First-principles data

| Formula | Space group | Theory | Result |
|---|---|---|---|
| Br1 O3 Rb1 U1 | #11 | r2SCAN | m*_DOS (electrons) 20 m₀; effective density of states in the conduction band at 300 K 2.2e+21 per cm³; gap to the next-higher conduction band 0.00 eV; hole effective mass mh* 5.2 m₀; density-of-states mass md* for holes 5.5 m₀; Nv at 300 K 3.2e+20 per cm³ |
| C3 F1 Lu1 Na4 O9 | #9 | r2SCAN | m*_DOS (electrons) 0.71 m₀; effective density of states in the conduction band at 300 K 1.5e+19 per cm³; gap to the next-higher conduction band 0.27 eV; density-of-states mass md* for holes 26 m₀; Nv at 300 K 3.3e+21 per cm³; energy separation ΔE to the next valence band 0.00 eV |
| C₁₂H₁₈CdN₁₀O₁₀P₂ | #2 | r2SCAN+rVV10 | m*_DOS (electrons) 8.2 m₀; effective density of states in the conduction band at 300 K 5.9e+20 per cm³; gap to the next-higher conduction band 0.17 eV; hole effective mass mh* 5.8 m₀; density-of-states mass md* for holes 4.9 m₀; Nv at 300 K 2.8e+20 per cm³ |
| Br6 Cs1 In2 Y1 | #146 | r2SCAN+rVV10 | m*_DOS (electrons) 3.5 m₀; effective density of states in the conduction band at 300 K 1.6e+20 per cm³; gap to the next-higher conduction band 0.17 eV; hole effective mass mh* 2.1 m₀; density-of-states mass md* for holes 1.9 m₀; Nv at 300 K 6.6e+19 per cm³ |